hydrogenated amorphous silicon carbonitride (SiCN:H) with 39% H (modelled as Si36N22C28H54), reaction Si-C + CH3OH → Si-OCH3 + H-C of one molecule with one Si-C bond, at one 1.89 Å bond picked as typical, with the attacked Si bonded to 3 N and 1 C, and the leaving C to 2 H and 2 Si at angles of 107°, 110° and 115° to the bond; rev-vdW-DF2 on r2SCAN+rVV10 geometries (remark: not checked against measurements; the glass is a bond-switching model); energy of the molecule beside the bond before it reacts (relative to the free gas and the empty glass): -0.57 eV